Within LAK ΔSCF on r²SCAN geometries, a Ga atom (with a share of the trapped electrons; neighbours O at 1.87, 1.90 and 1.93 Å; nearest metal Zn at 2.62 Å; 1.82 Å from the defect) at an O vacancy (charge 0; the missing O was bonded to 1 Ga and 3 Zn; nearest metals Zn at 1.7 Å, Zn at 1.8 Å, Ga at 1.8 Å, Zn at 2.6 Å and In at 3.4 Å) in amorphous InGaZnO4 (remark: not checked against measurements; a learned potential made the glass) is found to have a Ga 2p binding energy relative to the average for gallium in the defect-free film of -0.24 eV.